{"formula": "BiCr(PO₄)₂", "sg": "P3̄m1", "xc": "r2SCAN+U", "hydrostatic pressure coefficient of the energy gap [meV/GPa]": 27.5, "calculated bandgap volume deformation potential α_V [eV]": -3.65, "calculated dE_g^dir/d ln V [eV]": -3.57, "d ln μ/d ln V of the magnetic moment μ": 0.15, "K [GPa]": 133}